DFT results

intermetallic FePd<sub>5</sub>Cu<sub>6</sub> (Immm) by EAM (force field) -> lowest ω<sub>opt</sub>(Γ) (< 0 if imaginary) 78.17 1/cm
intermetallic BaPtGa (P4/nmm) by GGA-PBEsol -> lowest ω<sub>opt</sub>(Γ) (< 0 if imaginary) 53.53 1/cm